HfI3 (P63/mcm) by r2SCAN+D4 → least plasma energy over polarisations 0.79 eV, plasmonic quality −ε1/ε2 at 633 nm 0.00, reflectance at 633 nm 12 %, share of sunlight that a flat surface absorbs 75 %